Calculations on YScAl2N4 (P2/m) ((001) in-plane biaxial strain of -1.5%, no out-of-plane cell relaxation) with SevenNet-0 (machine-learned potential) (remark: without LO-TO splitting) yield a highest phonon wavenumber at q = 0 (without LO–TO splitting) of 750 cm⁻¹.
With DFT-PBE, we obtain for BiNiO3 (bismuth nickel oxide) (R3c) an a-axis lattice constant of 5.507 Å, a lattice parameter c of 13.41 Å, a density of 8.930 g/cm³ and a mean nearest-neighbour (NN) spacing of 2.048 Å.